Simulation summary

Crystal, Case, Method, Remark, Number of cleaved back bonds in the supercell
"Cl adsorbed on clean Al(111), coverage 14.5 nm⁻²", cell area 0.83 nm², r²SCAN+rVV10, "a rebuilt layer, which a real surface needn't reach", 25
"bare buckled-dimer Ge(100), p(2×2) cell, following HBr adsorption to 6.3 × 10¹⁴ molecules cm⁻²", cell area 1.28 nm², r²SCAN+rVV10, "a rebuilt layer, which a real surface needn't reach", 6